Computed values

crystal, space group, theory, states at Fermi level with spin-orbit coupling [per eV per atom], cohesive energy with spin-orbit coupling [eV/atom]
MgNbRhIr, F-43m, DFT-r2SCAN, 0.83, 5.48